DFT results

Formula & Case & Theory & Remark & Mean energy of the majority-spin C p level in the conduction band (above the valence band edge) [eV] & Bottom of the majority-spin C p level in the conduction band (above the valence band edge) [eV] & Top of the majority-spin C p level in the conduction band (above the valence band edge) [eV] & Filling of the majority-spin C p level in the conduction band [%] & Share on C of the majority-spin C p level in the conduction band [%] \\
\hline
AlAs (space group F-43m) doped with 6.8×10²⁰ cm⁻³ C occupying 3.12% of the Al sublattice & periodic array of neutral dopants, at the undoped r2SCAN lattice, no spin-orbit coupling & TASK on r2SCAN geometries & not checked against measurements & 2.94 & 2.70 & 3.38 & 0.0 & 27 \\